First-principles data

Ru2HfVN4 in R3m / AM05 / magnetic moment: 0.13 Bohr magnetons per atom
tetragonal PdFeSb in P4/nmm, 90° magnetic spiral / DFT (PBEsol) / magnetic moment: 0.00 Bohr magnetons per atom